compound  case  method  remark  result
polar Pca2₁ phase of Hf0.5Zr0.5O2 with 12.5 cat.% Al and F on 6.25% of anion sites  0 GPa, one Hf14Zr14Al4O60F4 quasirandom supercell, lowest of the unconstrained ferroelectric switching paths found, 32 formula units  r2SCAN meta-GGA  not checked against measurements; a more distorted form of the stress-free polar phase is lower  switching barrier 38.8 meV per formula unit
wz-Al0.67Sc0.33N with a cation-site Ga concentration of 16.7%  0 GPa, one Al24Sc16Ga8N48 quasirandom supercell, lowest of the unconstrained ferroelectric switching paths found, 48 formula units  DFT-LDA  not checked against measurements  switching barrier 68.1 meV per formula unit
HfO2:Sr (Pca2₁, 3.12% cation-site substitution, 1.56% of O sites vacant for charge balance)  uniform switching through the tetragonal structure, (001) film, ε_biax = -1%, one quasirandom Hf31SrO63 cell  DFT (PBEsol)  not checked against measurements; the tetragonal structure is distorted  switching barrier 69.2 meV per formula unit; energy of the reversed state relative to the start, with the dopants left in place 29.6 meV per formula unit; spontaneous polarization (half the charge switched along c) 52.4 μC/cm²
wz-GaN with a cation-site Lu concentration of 8.33%  Ga44Lu4N48 SQS (one configuration), (0001) film strained biaxially by +3%, homogeneous +P to -P or reverse switching through the layered hexagonal structure  r2SCAN+rVV10  not checked against measurements  switching barrier 373.6 meV per formula unit; energy of the reversed state relative to the start, with the dopants left in place 0.1 meV per formula unit; spontaneous polarization (half the charge switched along c) 116.8 μC/cm²
Hf0.5Zr0.5O2:Ga (Pca2₁, 6.25% cation-site substitution, 1.56% of O sites vacant for charge balance)  (001) thin film, 0% epitaxial strain, one Hf15Zr15Ga2O63 SQS supercell, lowest unconstrained path found for ferroelectric switching of 32 f.u.  r2SCAN+rVV10  not checked against measurements  switching barrier 28.9 meV per formula unit
polar orthorhombic (Pca21) ZrO2 with Be on 3.12% of the cation sites and compensating vacancies on 1.56% of the O sites  stress-free, one quasi-random Zr31BeO63 cell, uniform polarization reversal through the tetragonal structure  r2SCAN+rVV10  not checked against measurements  switching barrier 22.4 meV per formula unit; energy of the reversed state relative to the start, with the dopants left in place 5.0 meV per formula unit; spontaneous polarization (half the charge switched along c) 49.3 μC/cm²
polar Pca2₁ phase of ZrO2 with 3.12 cat.% Y and F on 1.56% of anion sites  stress-free, single Zr31YO63F special quasirandom structure, collective polarization reversal through the nonpolar tetragonal intermediate  r2SCAN+rVV10  not checked against measurements  switching barrier 41.5 meV per formula unit; energy of the reversed state relative to the start, with the dopants left in place 3.4 meV per formula unit; spontaneous polarization (half the charge switched along c) 51.7 μC/cm²
wz-AlN with a cation-site Y concentration of 25%  0 GPa, one Al36Y12N48 quasirandom supercell, lowest of the unconstrained ferroelectric switching paths found, 48 formula units  DFT (PBEsol)  not checked against measurements  switching barrier 59.5 meV per formula unit